Task: estimate the r²SCAN result for the (F_{O}–Ca_{Hf}) defect complex in m-hafnium oxide (charge -1, on the O site with 3 Hf at 2.04 to 2.14 Å) (remark: such values missed their lab check, which had only other elements; the frozen core may make Hf's shifts 10 to 20% too large).
Answer: initial-state Hf 4f core-level binding energy shift relative to the pristine crystal for an atom 2.7 Å from the defect center 0.02 eV, initial-state Hf 4f core-level binding energy shift relative to the pristine crystal for an atom 3.1 Å from the defect center 0.08 eV, initial-state Hf 4f core-level binding energy shift relative to the pristine crystal for an atom 3.3 Å from the defect center -0.42 eV and initial-state Hf 4f core-level binding energy shift relative to the pristine crystal for an atom 3.4 Å from the defect center -0.41 eV